First-principles data

crystal & system & method & remark & result \\
\hline
F⁻-mediated splitting of SiF3-OSi(OH)3 (SiO2 model cluster) at its Si–O bond under aqueous conditions & 6 extra explicit H2O, [etchant] = 1 M, associative pathway & r²SCAN-D4/SMD//B3LYP-D4 & this method missed its lab check & Gibbs energy barrier at 25 °C (largest rise from the reactants or any minimum reached first) 28.1 kJ/mol; log10 of the Eyring rate per bond in s⁻¹ (25 °C, 1 mol/L of etchant) 7.9 \\
aqueous-phase hydrolysis of the Ge-Si linkage by water in the GeH2(SiH3)-SiH3 cluster representing SiGe & direct mechanism in pure water, no adduct, 4 extra explicit H2O & ωB97M-V/C-PCM//B3LYP-D4 & this method missed its lab check; a structure keeps a stray imaginary mode; ωB97M-V's barriers for Ge and SiGe are far above those from measured etch rates & Gibbs energy barrier at 25 °C (largest rise from the reactants or any minimum reached first) 216.4 kJ/mol; log10 of the Eyring rate per bond in s⁻¹ (25 °C, in pure water) -25.1 \\
the aqueous cleavage of the Si-O bond of Si(C(CH3)3)(OH)2-OSiH3 (a cluster model of a low-k film or a silane's monolayer) by H3PO4 & 3 further explicit waters, etchant at 1 mol/L, an alternative to the lowest path found, associative path & ωB97M-V/C-PCM//B3LYP-D4 & this method missed its lab check & Gibbs energy barrier at 25 °C (largest rise from the reactants or any minimum reached first) 103.2 kJ/mol \\
aqueous cleavage of the Si-Si bond of Si(OH)3-SiH2BH3⁻ (a cluster model of boron-doped silicon) by water & competing direct path, no adduct formed, not the lowest path found, 3 extra explicit waters, pure water & r²SCAN-D4/SMD//B3LYP-D4 & this method missed its lab check & Gibbs energy barrier at 25 °C (largest rise from the reactants or any minimum reached first) 151.5 kJ/mol \\
the aqueous cleavage of the Si-O bond of Si(CH2NH2)(OH)2-OSiH3 (a cluster model of a low-k film or a silane's monolayer) by H3PO4 & 3 further explicit waters, etchant at 1 mol/L, associative path & LC-ωPBE-D3(BJ)/SMD//B3LYP-D4 & this method missed its lab check & Gibbs energy barrier at 25 °C (largest rise from the reactants or any minimum reached first) 43.5 kJ/mol; log10 of the Eyring rate per bond in s⁻¹ (25 °C, 1 mol/L of etchant) 5.2 \\
Si–N bond cleavage in Si(NH2)2(OH)-NH2 (a silicon nitride cluster model) by HF2⁻ with NH4⁺ in aqueous solution & associative reaction path, 1 M etchant as a preformed complex, 3 added explicit waters & LC-ωPBE-D3(BJ)/SMD//B3LYP-D4 & this method missed its lab check; ωB97M-V's Si-N barriers are far below those from measured etch rates & Gibbs energy barrier at 25 °C (largest rise from the reactants or any minimum reached first, even off the path) 32.0 kJ/mol; log10 of the Eyring rate per bond in s⁻¹ (25 °C, 1 mol/L of preassociated etchant) 7.2 \\
Ge-Si bond oxidation by H2O2 + NH3 in water (SiGe, cluster model GeH3-SiH3) & 3 additional explicit waters, 1 M preassociated etchant, alternative (not the lowest) path, one-step oxidation & ωB97M-V/C-PCM//B3LYP-D4 & this method missed its lab check; ωB97M-V's barriers for Ge and SiGe are far above those from measured etch rates & Gibbs energy barrier at 25 °C (largest rise from the reactants or any minimum reached first) 96.9 kJ/mol \\
the aqueous cleavage of the Al-N bond of AlCl2(H2O)-NHAl(OH)2(H2O) (a cluster model of AlN) by H3PO4 & 3 further explicit waters, etchant at 1 mol/L, a path on which the metal first binds the new group & PBE0-D3(BJ)/SMD//B3LYP-D4 & this method missed its lab check; the metal has fewer neighbors than in many solids, so may react far more easily than its film; the metal may hold too few waters; ωB97M-V's barriers on metals are below measured ones; forms with a further bridge, which can be much lower, were left out & Gibbs energy barrier at 25 °C (largest rise from the reactants or any minimum reached first) 56.3 kJ/mol; log10 of the Eyring rate per bond in s⁻¹ (25 °C, 1 mol/L of etchant) 2.9 \\
reaction of F⁻ and NH4⁺ with GeH(OH)2-GeH3 in water breaking the Ge-Ge bond (cluster model of Ge) & 3 extra explicit H2O, [preassociated etchant] = 1 M, direct route, no adduct & ωB97M-V/SMD//B3LYP-D4 & this method missed its lab check; ωB97M-V's barriers for Ge and SiGe are far above those from measured etch rates & Gibbs energy barrier at 25 °C (largest rise from the reactants or any minimum reached first) 125.0 kJ/mol; log10 of the Eyring rate per bond in s⁻¹ (25 °C, 1 mol/L of preassociated etchant) -9.1 \\
the aqueous oxidation of the Si-C bond of Si(OSiH3)(OH)2-CH3 (a cluster model of a low-k organosilicate) by H2O2 with F⁻ & 3 further explicit waters, etchant at 1 mol/L, its parts already together, multistep oxidation & LC-ωPBE-D3(BJ)/SMD//B3LYP-D4 & this method missed its lab check & Gibbs energy barrier at 25 °C (largest rise from the reactants or any minimum reached first) 177.5 kJ/mol; log10 of the Eyring rate per bond in s⁻¹ (25 °C, 1 mol/L of preassociated etchant) -18.3 \\
aqueous reaction Hf(OSiH3)2(OH)-OSiH3 + HF (Hf–O cleavage, Hf silicate cluster model) & 1 M etchant, 3 more waters treated explicitly, bond from the metal to the incoming group forms first & r²SCAN-D4/SMD//B3LYP-D4 & this method missed its lab check; the metal has fewer neighbors than in many solids, so may react far more easily than its film; the metal may hold too few waters; ωB97M-V's barriers on metals are below measured ones; forms with a further bridge, which can be much lower, were left out & Gibbs energy barrier at 25 °C (largest rise from the reactants or any minimum reached first) 59.9 kJ/mol; log10 of the Eyring rate per bond in s⁻¹ (25 °C, 1 mol/L of etchant) 2.3 \\
the aqueous cleavage of the Ge-Si bond of Ge(SiH3)(OH)2-SiH3 (a cluster model of SiGe) by water & 2 further explicit waters, in pure water, direct path with no adduct & r²SCAN-D4/SMD//B3LYP-D4 & this method missed its lab check; ωB97M-V's barriers for Ge and SiGe are far above those from measured etch rates & Gibbs energy barrier at 25 °C (largest rise from the reactants or any minimum reached first) 156.2 kJ/mol; log10 of the Eyring rate per bond in s⁻¹ (25 °C, in pure water) -14.6 \\
Si–Si bond-breaking reaction between water and Si(OH)3-Si(GeH3)3 (a cluster representing SiGe) under aqueous conditions & direct mechanism in pure water, no adduct, 3 extra explicit H2O & ωB97M-V/C-PCM//B3LYP-D4 & this method missed its lab check & Gibbs energy barrier at 25 °C (largest rise from the reactants or any minimum reached first) 88.2 kJ/mol; log10 of the Eyring rate per bond in s⁻¹ (25 °C, in pure water) -2.7 \\
the aqueous cleavage of the Ge-N bond of GeF3-NHGe(OH)3 (a cluster model of the oxidised surface of a nitride of Ge) by HF & 3 further explicit waters, etchant at 1 mol/L, an alternative to the lowest path found, associative path & LC-ωPBE-D3(BJ)/SMD//B3LYP-D4 & this method missed its lab check & Gibbs energy barrier at 25 °C (largest rise from the reactants or any minimum reached first) 56.5 kJ/mol \\
reaction in which the OH⁻ anion, accompanied by the N(CH3)4⁺ cation, splits the Si–O bond of Si(CH3)(OH)2–OSi(OH)3 (a cluster model of a low-permittivity organosilicate) in water & associative reaction path, 1 M etchant as a preformed complex, 3 added explicit waters & PBE0-D3(BJ)/SMD//B3LYP-D4 & this method missed its lab check & Gibbs energy barrier at 25 °C (largest rise from the reactants or any minimum reached first) 76.9 kJ/mol; log10 of the Eyring rate per bond in s⁻¹ (25 °C, 1 mol/L of preassociated etchant) -0.7 \\
Si-Ge bond breaking by H2O, with assistance from NH3, in the water-solvated SiH3-GeH3 cluster model of SiGe & associative alternative to the lowest reaction path identified, at 1 M etchant with 3 more explicit waters & LC-ωPBE-D3(BJ)/SMD//B3LYP-D4 & this method missed its lab check; ωB97M-V's barriers for Ge and SiGe are far above those from measured etch rates & Gibbs energy barrier at 25 °C (largest rise from the reactants or any minimum reached first) 77.9 kJ/mol \\
aqueous-phase reaction of NH3 with Si(SiH3)2(OH)-SiH3 (Si cluster model) that breaks the Si-Si bond & 3 additional explicit waters, etchant concentration 1 mol/L, direct mechanism with no adduct formation, alternative to the lowest-energy path located & DLPNO-CCSD(T)/CBS//B3LYP-D4 plus ωB97M-V/SMD solvation & this method missed its lab check & Gibbs energy barrier at 25 °C (largest rise from the reactants or any minimum reached first) 133.5 kJ/mol \\
Si-Si bond oxidation of SiH3-SiH3 (silicon cluster model) by HO2⁻ in aqueous solution & 1 further explicit water, etchant at 1 mol/L, an alternative to the lowest path found, multistep oxidation & ωB97M-V/SMD//B3LYP-D4 & this method missed its lab check; with so few waters the barrier may be far off & Gibbs energy barrier at 25 °C (largest rise from the reactants or any minimum reached first) 45.1 kJ/mol \\
aqueous cleavage of the Si-P bond of SiH2(OH)-PH2 (a cluster model of phosphorus-doped silicon) by HF with H3O⁺ & associative reaction path, 1 M etchant as a preformed complex, 3 added explicit waters & r²SCAN-D4/SMD//B3LYP-D4 & this method missed its lab check & Gibbs energy barrier at 25 °C (largest rise from the reactants or any minimum reached first) 50.5 kJ/mol; log10 of the Eyring rate per bond in s⁻¹ (25 °C, 1 mol/L of preassociated etchant) 3.9 \\
breaking of the Si-O bond by H2O attack on Si(CH3)(OH)2-OSiH3 (a molecular model of low-k organosilicate) in aqueous media & no further explicit waters, etchant at 1 mol/L, associative path & DLPNO-CCSD(T)/CBS//B3LYP-D4 plus ωB97M-V/SMD solvation & this method missed its lab check & Gibbs energy barrier at 25 °C (largest rise from the reactants or any minimum reached first) 159.6 kJ/mol; log10 of the Eyring rate per bond in s⁻¹ (25 °C, in pure water) -15.2 \\
the aqueous oxidation of the Si-H bond of Si(SiH3)3-H (a cluster model of silicon) by HO2⁻ & 6 further explicit waters, etchant at 1 mol/L, one-step oxidation & ωB97M-V/SMD//B3LYP-D4 & this method missed its lab check; probably too high, as this functional overestimates saddles with a long O-O bond & Gibbs energy barrier at 25 °C (largest rise from the reactants or any minimum reached first) 102.0 kJ/mol; log10 of the Eyring rate per bond in s⁻¹ (25 °C, 1 mol/L of etchant) -5.1; log10 of the second-order Eyring rate constant per bond in L mol⁻¹ s⁻¹ (25 °C, dilute limit) -5.1 \\
the aqueous cleavage of the Si-O bond of Si(CH2Cl)(CH3)2-OSiH3 (a cluster model of a silylated oxide or low-k film) by HF with H3O⁺ & 3 further explicit waters, etchant at 1 mol/L, its parts already together, direct path with no adduct & ωB97M-V/C-PCM//B3LYP-D4 & this method missed its lab check & Gibbs energy barrier at 25 °C (largest rise from the reactants or any minimum reached first) 91.0 kJ/mol; log10 of the Eyring rate per bond in s⁻¹ (25 °C, 1 mol/L of preassociated etchant) -3.1 \\
the aqueous cleavage of the Si-N bond of Si(OSiH3)2(NH2)-NHSiH3 (a cluster model of silicon oxynitride) by F⁻ with NH4⁺ & 3 further explicit waters, etchant at 1 mol/L, its parts already together, an alternative to the lowest path found, associative path & ωB97M-V/SMD//B3LYP-D4 & this method missed its lab check; ωB97M-V's Si-N barriers are far below those from measured etch rates & Gibbs energy barrier at 25 °C (largest rise from the reactants or any minimum reached first) 48.3 kJ/mol \\
Si-Si bond oxidation of SiH3-SiH3 (silicon cluster model) by H2O2 in aqueous solution & extra explicit H2O: 2, etchant: 1 mol/L, path: alternative to lowest found, mechanism: multistep oxidation & ωB97M-V/C-PCM//B3LYP-D4 & this method missed its lab check; a structure keeps a stray imaginary mode & Gibbs energy barrier at 25 °C (largest rise from the reactants or any minimum reached first) 129.3 kJ/mol \\
Si–N bond-breaking reaction of Si(NH2)3-N(SiH3)2 (a cluster representing silicon nitride) with HF and H3PO4 in water & associative reaction path, 1 M etchant as a preformed complex, 3 added explicit waters & LC-ωPBE-D3(BJ)/SMD//B3LYP-D4 & this method missed its lab check; probably overstates the barrier, as another protonated group would leave first; rough, as its top isn't a saddle; ωB97M-V's Si-N barriers are far below those from measured etch rates & Gibbs energy barrier at 25 °C (largest rise from the reactants or any minimum reached first) 113.6 kJ/mol; log10 of the Eyring rate per bond in s⁻¹ (25 °C, 1 mol/L of preassociated etchant) -7.1 \\
the aqueous oxidation of the Ge-Si bond of GeH(SiH3)(OH)-SiH3 (a cluster model of SiGe) by H2O2 with HF & 3 further explicit waters, etchant at 1 mol/L, its parts already together, an alternative to the lowest path found, multistep oxidation & ωB97M-V/SMD//B3LYP-D4 & this method missed its lab check; ωB97M-V's barriers for Ge and SiGe are far above those from measured etch rates & Gibbs energy barrier at 25 °C (largest rise from the reactants or any minimum reached first) 82.6 kJ/mol \\
Si-H bond oxidation by CH3CO3H with HF in aqueous solution, Si(GeH3)3-H cluster model of SiGe & 3 extra waters included explicitly, relative to the preassociated etchant at 1 M, single-step oxidation path & ωB97M-V/C-PCM//B3LYP-D4 & this method missed its lab check & Gibbs energy barrier at 25 °C (largest rise from the reactants or any minimum reached first) 147.0 kJ/mol; log10 of the Eyring rate per bond in s⁻¹ (25 °C, 1 mol/L of preassociated etchant) -13.0 \\
the aqueous cleavage of the Si-Si bond of SiH3-SiH3 (a cluster model of silicon) by F⁻ & no further explicit waters, etchant at 1 mol/L, associative path & r²SCAN-D4/SMD//B3LYP-D4 & this method missed its lab check; rough, as its top isn't a saddle; with so few waters the barrier may be far off & Gibbs energy barrier at 25 °C (largest rise from the reactants or any minimum reached first) 42.3 kJ/mol; log10 of the Eyring rate per bond in s⁻¹ (25 °C, 1 mol/L of etchant) 5.4 \\
Si–O bond cleavage in Si(OSiH3)F2-OSiH3 (a cluster model of SiO2) by H3PO4 together with H3O⁺ in aqueous solution & associative reaction path, 1 M etchant as a preformed complex, 3 added explicit waters & ωB97M-V/SMD//B3LYP-D4 & this method missed its lab check & Gibbs energy barrier at 25 °C (largest rise from the reactants or any minimum reached first) 69.9 kJ/mol; log10 of the Eyring rate per bond in s⁻¹ (25 °C, 1 mol/L of preassociated etchant) 0.5 \\
wet-etch cleavage of the B–N linkage in B(NH2)(OH)–NHB(NH2)2 by HF in aqueous solution, a cluster model for boron nitride & 3 extra explicit H2O, [etchant] = 1 M, associative pathway & ωB97M-V/SMD//B3LYP-D4 & this method missed its lab check; probably overstates the barrier, as another protonated group would leave first & Gibbs energy barrier at 25 °C (largest rise from the reactants or any minimum reached first) 38.6 kJ/mol; log10 of the Eyring rate per bond in s⁻¹ (25 °C, 1 mol/L of etchant) 6.0 \\
OH⁻-mediated Zr–O bond scission in the ZrO2 model cluster Zr(OH)3-OZr(OH)3 in water & 1 M etchant, +4 explicit H2O, hydrolytic cleavage & LC-ωPBE-D3(BJ)/SMD//B3LYP-D4 & this method missed its lab check; the metal has fewer neighbors than in many solids, so may react far more easily than its film; the metal may hold too few waters; ωB97M-V's barriers on metals are below measured ones; forms with a further bridge, which can be much lower, were left out & Gibbs energy barrier at 25 °C (largest rise from the reactants or any minimum reached first) 45.1 kJ/mol; log10 of the Eyring rate per bond in s⁻¹ (25 °C, 1 mol/L of etchant) 4.9 \\
aqueous cleavage of the Ge-O bond of Ge(GeH3)3-OH (a cluster model of germanium) by F⁻ & associative alternative to the lowest reaction path identified, at 1 M etchant with 3 more explicit waters & ωB97M-V/C-PCM//B3LYP-D4 & this method missed its lab check; rough, as a constrained structure stands in for a saddle & Gibbs energy barrier at 25 °C (largest rise from the reactants or any minimum reached first) 76.5 kJ/mol \\